Computed values

Al₇Mo (Pm3̄) | PET-MAD-S 1.6 (machine-learned potential) (remark: without LO-TO splitting) | highest Γ-point phonon frequency 524 1/cm
L12 Ni₃Si, ε_biax = +2% in the (001) plane, all other strains zero | AM05 (remark: without LO-TO splitting) | highest Γ-point phonon frequency 340 1/cm
ordered ZnSn₀.₅Ge₀.₅O₃ (R3) | rigid-ion Morse (force field) (remark: without LO-TO splitting) | highest Γ-point phonon frequency 842 1/cm
ThRh₂ (P6₃/mmc), under 1.5 GPa pressure | PET-OMat-S (machine-learned potential) (remark: without LO-TO splitting) | highest Γ-point phonon frequency 148 1/cm